Computed values

Formula; Symmetry; Case; Functional; Result
BiAsO4; P21/m; -; r2SCAN+rVV10; "lowest zone-center optical phonon frequency 45 1/cm; ω_max(Γ) with LO–TO splitting 921 1/cm"
KCaVO4; P2_1/c, #14; temperature: 300; hybrid DFT (HSE06); "largest eigenvalue of the κ_l tensor at 300 K (HSE06 + BTE) 0.93 W/m·K; average lattice thermal conductivity without isotope scattering at 300 K from the Boltzmann transport equation using HSE06 0.82 W/m·K; four-phonon scattering rate normalized to the total rate for heat-carrying phonons at 300 K (BTE at the HSE06 level) 42.2 %; Λ_50 at 300 K (phonon BTE, HSE06) 5.5 nm; lattice thermal conductivity along the a axis at 300 K from the Boltzmann transport equation with HSE06 0.89 W/m·K; phononic thermal conductivity κ_ph parallel to the crystallographic b axis at 300 K from the BTE at the HSE06 level 0.76 W/m·K"
W4FeB4; C2/m, #12; -; DFT (PBEsol); magnetic moment 0.00 μB per atom
LiZnAlS3; Cc, #9; -; DFT (r2SCAN); "mass density 2.73 g/cm³; signed distance to the hull of all other phases (positive above) 18 meV atom⁻¹; cohesive energy per atom 3.88 eV atom⁻¹"
HgIn2O4; Fd-3m, #227; -; r2SCAN+rVV10; volume 14.1 A^3/atom
ZnSi4C4; P-3m1, #164; -; DFT (r2SCAN); "mass density 3.61 g/cm³; signed distance to the hull of all other phases (positive above) 189 meV atom⁻¹; cohesive energy per atom 5.70 eV atom⁻¹; electronic density of states at the Fermi level N(E_F) 0.02 per eV per atom"
GeAs3; R-3m, #166; temperature: 300, bands: hse06, doping: 20; Boltzmann transport with scattering in proportion to the density of states (r2SCAN's bands fitted to HSE06's, with spin-orbit coupling); "n-type Seebeck coefficient S (n = 10²⁰ cm⁻³, T = 300 K, scattering rate ∝ DOS) 11 μV/K; thermopower at p = 10²⁰ cm⁻³ and T = 300 K with a scattering rate proportional to the density of states 44 μV/K"
Tl2In10Ge3Te19; C2, #5; -; r2SCAN+rVV10; "mass density 5.85 g/cm³; signed distance to the hull of all other phases (positive above) 44 meV atom⁻¹; cohesive energy per atom 3.01 eV atom⁻¹"